DD-RSH-CAM gives Au substituting for W in 2H-Se₂W (P6₃/mmc) a nearest-neighbor Au-Se distance (charge state +1) of 2.46 angstrom, an off-center distance of the Au dopant, charge state +1 of 0.54 angstrom, a nearest-neighbor Au-Se distance (charge state 0) of 2.47 angstrom, an off-center distance of the Au dopant, charge state 0 of 0.58 angstrom, a nearest-neighbor Au-Se distance (charge state -1) of 2.46 angstrom and an off-center distance of the Au dopant, charge state -1 of 0.60 angstrom.